Crystal  Space group  Case  experiment  Theory  Remark  Result
Ge2HfO9Sr3  P-3m1, #164  S substitutional on O (SO) (next to 1 Ge and 1 Hf), 1 out of 27  -  r2SCAN meta-GGA  -  energy of substitution 4.56 eV
GaAl3As4  P3m1  neutral Al vacancy (site 6 of 6), 64-atom cell  undoped Ga0.25Al0.75As (alloy, F-43m): band gap 2.0 eV (300 K, indirect, Schottky barrier photoresponse)  HISS  doubtful: the moment doesn't fit the electron count, so bands are partly filled on this k-mesh  computed maximum gap around the Fermi energy 1.087 eV; computed occupied-unoccupied gap 0.000 eV; total magnetization of the cell 1.5 μB; max. atomic spin moment ms 0.367 μB
Ti2W  I4/mmm, #139  -  -  r2SCAN meta-GGA  -  electronic density of states near the Fermi level (within about 0.2 eV) 1.599 states/eV per atom; mean Fermi speed 2.726 10⁵ m/s
Cd4HgSTe4  R3m, #160  -  -  HISS  -  CBM effective mass 0.10 m_e
AlCa6Ga  I4/mmm, #139  (1 0 0) slab, film thickness 10.5 Å  -  HSE06 hybrid DFT  -  work function 2.86 eV
BaSr2FeSn2O9  P-3m1  -  -  PBEsol+SOC  -  total magnetic moment per atom 0.27 Bohr magnetons per atom
Ga2MgPt2Zn2  R-3m, #166  Ni substitutional on Pt (NiPt), 1 out of 8  -  v2-sregTM  -  electronic density of states near the Fermi level (within about 0.4 eV) 0.274 states/eV per atom
GaRu2Sc4Sn  R-3m, #166  neutral Sn vacancy defect (VSn), 32-atom simulation cell, with respect to the elemental phases  -  HSE06 hybrid DFT  doubtful: it includes the strain energy of another functional's geometry  formation energy E_f 1.24 eV
LiNbO2  P63/mmc  Ni substituting for Li, 1 in 8  -  PBEsol+SOC  -  total magnetization of the cell 0.995 μB; max. atomic spin moment ms 0.955 μB; largest orbital moment magnitude on any atom 0.124 μB
Au3InSn3  R-3, #148  (0001) slab, film thickness 11.9 Å  -  DFT-LDA  -  work function 4.41 eV
Hf3NiSb2Zr3  P31m, #157  neutral Ni on the Hf site (NiHf), 27-atom simulation cell, with respect to the elemental phases  -  MS-B86bl  doubtful: it includes the strain energy of another functional's geometry  formation energy E_f 1.17 eV
MgSe3TeZn3  R3m, #160  In substitutional on Zn (InZn) (site 3 of 3), 1 out of 12  -  GGA-PBEsol  -  energy of substitution 1.35 eV
BaF12Rh2  P-1, #2  free-standing 2D crystal, layer count 2  -  HSE06+D3(BJ)  -  max. atomic spin moment ms 1.138 μB
La6RhSn2  P-62m, #189  (10-10) slab, film thickness 7.3 Å  -  HSE06 hybrid DFT  -  electronic density of states near the Fermi level (within about 0.2 eV) 0.824 states/eV per atom
Br2CsF2Rb  Cmcm, #63  -  -  PET-MAD-S 1.6 (machine-learned potential)  -  shear sound speed (polycrystalline) 1.449 km/s; Debye temperature from elastic constants 157.3 K
C2Ge2Si3Sn  Pm, #6  -  -  r2SCAN meta-GGA  -  average Ge nearest-neighbor distance 2.104 Å; average Sn nearest-neighbor distance 2.198 Å
I6MnSbTl  P312, #149  -  -  GGA-PBEsol  -  formation energy per atom -0.59 eV/atom
CuInPdTi  F-43m, #216  (1 1 0) slab, film thickness 6.7 Å  -  r2SCAN meta-GGA  -  electronic density of states near the Fermi level (within about 0.2 eV) 0.895 states/eV per atom
PdNb2S6  C2/m  P substituting for S (site 1 of 3), 1 in 18  -  rVV10  -  electronic density of states near the Fermi level (within about 0.4 eV) 0.221 states/eV per atom
Ag2Pt4SSe7  C2, #5  small pair separation  -  TM  doubtful: it includes the strain energy of another functional's geometry  pair interaction energy E_int (negative values indicate attraction) -0.025 eV
chalcopyrite As2SnZn  -  Ti substitutional on Sn (TiSn), with 10% titanium  undoped As2SnZn (I-42d): band gap 0.7 eV  HSE12  -  computed maximum gap around the Fermi energy 1.377 eV; computed occupied-unoccupied gap 1.377 eV
HfIr4Zn2Zr  P4/mmm, #123  -  -  BEEF-vdW  doubtful  electronic density of states near the Fermi level (within about 0.4 eV) 0.207 states/eV per atom
Cd3Se3TeZn  Pm, #6  Hg substitutional on Zn (HgZn), 1 out of 4  -  r2SCAN meta-GGA  -  cell length a 7.112 Å; lattice parameter b 4.359 Å; unit cell dimension c 7.527 Å; average distance from the impurity site to the 4 nearest atoms 2.740 Å; ΔV/V (per-atom volumes) 1.479 %
BiBrS  P2_1/m, #11  -  -  TASK  -  CBM effective mass 0.45 m_e